{"compound": "AlN", "space_group": "P63mc", "system": "recoiling N atom, wurtzite structure, bonded to 4 Al, 192-atom cell at 0 K, kicked about 3° off [11-20], 38° from pointing at a bonded neighbour, on a line that passes 0.2 Å from the N atom 3.1 Å ahead, one trajectory after a recoil of 20.6 eV", "method": "r2SCAN molecular dynamics", "PKA displacement at t = 292.53 fs [Å]": 3.67}